According to HSE06, magnesium gold gallium selenide (Mg2AuGaSe4) (I-42m) (under 8 GPa) has a lowest zone-center optical phonon frequency (negative if imaginary) of -28.98 cm⁻¹.
According to PBEsol, LaAuO3 (R-3c) has a lowest zone-center optical phonon frequency (negative if imaginary) of -155.9 cm⁻¹.
According to PBEsol, Sc4HfTiIr6 (C2/m) (-1% biaxial strain in the (100) plane) has a lowest zone-center optical phonon frequency (negative if imaginary) of 71.41 cm⁻¹.
According to r2SCAN, Ir2CuAl (Fm-3m) has a lowest zone-center optical phonon frequency (negative if imaginary) of 138.4 cm⁻¹.